Computed values

1. pristine m-HfO2(-111) after substitution of S for 5.3 O/nm², 1.31 nm² supercell: r2SCAN+rVV10 initial mean Bader charge of surface Hf later bonded to 1 added S 2.69 e, mean net atomic charge (Bader) after modification, surface Hf with 1 added S neighbours 2.62 e, average initial length of the Hf–O back bonds left unbroken by the modification, for surface Hf atoms that bond to 1 added S 2.136 Å, mean bond distance from surface Hf carrying 1 added S to its back-bonded O neighbours, intact bonds, after modification 2.124 Å
2. initially bare anatase TiO2(101), after replacing 1.7 O per nm² by 2 Cl each, 1.16 nm² cell: r2SCAN+rVV10 initial mean Bader charge of surface Ti later bonded to 1 added Cl 2.31 e, mean net atomic charge (Bader) after modification, surface Ti with 1 added Cl neighbours 2.30 e, average initial length of the Ti–O back bonds left unbroken by the modification, for surface Ti atoms that bond to 1 added Cl 1.950 Å, mean bond distance from surface Ti carrying 1 added Cl to its back-bonded O neighbours, intact bonds, after modification 1.942 Å
3. initially clean, siloxane-terminated α-quartz SiO2(0001) surface after adsorption of 1.4 HBr molecules per nm², 1.44 nm² supercell: r2SCAN+rVV10 (remark: a rebuilt layer, which a real surface needn't reach) initial mean Bader charge of surface O later bonded to 1 added H -1.68 e, mean net atomic charge (Bader) after modification, surface O with 1 added H neighbours -1.49 e, average initial length of the O–Si back bonds left unbroken by the modification, for surface O atoms that bond to 1 added H 1.623 Å, mean bond distance from surface O carrying 1 added H to its back-bonded Si neighbours, intact bonds, after modification 1.601 Å
4. initially bare wurtzite ZnO(10-10), after replacing 6.0 O per nm² by 2 Br each, 1.34 nm² cell: r2SCAN+rVV10 initial mean Bader charge of surface Zn later bonded to 1 added Br 1.28 e, mean net atomic charge (Bader) after modification, surface Zn with 1 added Br neighbours 1.23 e, average initial length of the Zn–O back bonds left unbroken by the modification, for surface Zn atoms that bond to 1 added Br 1.954 Å, mean bond distance from surface Zn carrying 1 added Br to its back-bonded O neighbours, intact bonds, after modification 1.962 Å
5. initially clean α-Al2O3(0001) slab in which 2.9 oxygen atoms per nm² have each been exchanged for 2 Br, 1.37 nm² supercell: r2SCAN+rVV10 (remark: a rebuilt layer, which a real surface needn't reach) initial mean Bader charge of surface Al later bonded to 1 added Br 2.56 e, mean net atomic charge (Bader) after modification, surface Al with 1 added Br neighbours 2.53 e, average initial length of the Al–O back bonds left unbroken by the modification, for surface Al atoms that bond to 1 added Br 1.761 Å, mean bond distance from surface Al carrying 1 added Br to its back-bonded O neighbours, intact bonds, after modification 1.801 Å
6. fluorinated MgO(111), with 13.1 bridging F per nm², after replacing 4.4 O per nm² by 2 F each, 0.92 nm² cell: r2SCAN+rVV10 (remark: a rebuilt layer, which a real surface needn't reach) pre-modification mean Bader charge, lifted surface Mg bonded to 2 added F 1.76 e, mean Bader charge on the modified surface, lifted Mg bonded to 2 added F 1.79 e, mean length of the intact back bonds to F before the modification (lifted surface Mg bonded to 2 F of the added atoms) 1.964 Å, mean length of the intact back bonds to F after the modification (lifted surface Mg bonded to 2 F of the added atoms) 2.014 Å
7. restructured, fluorinated β-Ga2O3(010) surface bearing terminal and bridging fluorine, after uptake of 0.7 HF molecules per nm², 1.37 nm² supercell: r2SCAN+rVV10 (remark: a rebuilt layer, which a real surface needn't reach) initial mean Bader charge of surface O later bonded to 1 added H -1.32 e, mean net atomic charge (Bader) after modification, surface O with 1 added H neighbours -1.29 e, average initial length of the O–Ga back bonds left unbroken by the modification, for surface O atoms that bond to 1 added H 1.873 Å, mean bond distance from surface O carrying 1 added H to its back-bonded Ga neighbours, intact bonds, after modification 1.904 Å
8. initially unpassivated copper (110) surface with sulfur adsorbed to an areal density of 11.2 atoms/nm², 0.72 nm² supercell: r2SCAN+rVV10 (remark: a rebuilt layer, which a real surface needn't reach) initial mean Bader charge of surface Cu later bonded to 2 added S 0.00 e, mean net atomic charge (Bader) after modification, surface Cu with 2 added S neighbours 0.25 e, average initial length of the Cu–Cu back bonds left unbroken by the modification, for surface Cu atoms that bond to 2 added S 2.502 Å, mean d(Cu–Cu) of intact back bonds, post-modification, surface Cu with 2 added S 2.557 Å
9. initially unpassivated aluminum (111) surface with chlorine adsorbed to an areal density of 3.6 atoms/nm², 0.83 nm² supercell: r2SCAN+rVV10 (remark: a rebuilt layer, which a real surface needn't reach) initial mean Bader charge of surface Al later bonded to 1 added Cl 0.01 e, mean net atomic charge (Bader) after modification, surface Al with 1 added Cl neighbours 0.38 e, average initial length of the Al–Al back bonds left unbroken by the modification, for surface Al atoms that bond to 1 added Cl 2.835 Å, mean d(Al–Al) of intact back bonds, post-modification, surface Al with 1 added Cl 2.875 Å
10. initially bare Ag(111), after adsorbing 20.8 Cl per nm², 0.86 nm² cell: r2SCAN+rVV10 (remark: a rebuilt layer, which a real surface needn't reach) pre-modification mean Bader charge, lifted surface Ag bonded to 3 added Cl -0.02 e, mean Bader charge on the modified surface, lifted Ag bonded to 3 added Cl 0.45 e, ⟨d_Ag–Ag⟩ of intact back bonds prior to surface modification (lifted surface Ag bearing 3 added Cl) 2.882 Å, final (post-modification) average length of the surviving Ag–Ag back bonds of a lifted surface Ag that has gained 3 Cl from the added atoms 2.914 Å
11. Si0.5Ge0.5(100)-(2×1), each dimer atom carrying one H, after 4.9 HF per nm² have adsorbed, 1.23 nm² supercell: r2SCAN+rVV10 (remark: a rebuilt layer, which a real surface needn't reach; one random arrangement of the alloy) pre-modification mean Bader charge, lifted surface Si bonded to 3 added F 0.52 e, mean Bader charge on the modified surface, lifted Si bonded to 3 added F 2.54 e, initial mean length of the Si–Ge back bonds that survive modification, for surface Si that ends up lifted and bonded to 3 added F 2.424 Å, avg. Si–Ge backbond length, post-modification (intact bonds only, raised surface Si with 3 added F attached) 2.347 Å
12. OH/H2O-terminated GaN(0001) (3:1, one ligand on every top Ga) after OH-to-Br exchange at 5.7 sites/nm², 1.05 nm² supercell: r2SCAN+rVV10 (remark: a rebuilt layer, which a real surface needn't reach; the polar slab has an unscreened field; the starting surface has a lower form) initial mean Bader charge of surface Ga later bonded to 1 added Br 1.74 e, mean net atomic charge (Bader) after modification, surface Ga with 1 added Br neighbours 1.61 e, average initial length of the Ga–N back bonds left unbroken by the modification, for surface Ga atoms that bond to 1 added Br 1.937 Å, mean bond distance from surface Ga carrying 1 added Br to its back-bonded N neighbours, intact bonds, after modification 1.944 Å